DFT results

1. uncovered (111) face of rhodium, surface Rh atom (bonded to 9 Rh, and to Ru of the adsorbate; level with the adsorbate-free surface's top heavy atom; one of 3 alike) beside intact adsorbed RuCp2, coverage 1.01 per nm²: r²SCAN+rVV10 (remark: partly dissociated, with a bond stretched by over 18%; at best metastable, as a reacted form is lower) smallest bond length d(Rh–Rh) 2.60 Å, longest Rh–Rh bond 2.86 Å, distance from surface Rh to the bonded Ru atom of the adsorbate 2.44 Å